Computed values

Compound	Space group	Method	ρ<sub>calc</sub> [g/cm3]	Atomization energy per atom [eV atom⁻¹]
Hg<sub>6</sub>AsO<sub>7</sub>B	R3, No. 146	r2SCAN meta-GGA	8.70	3.03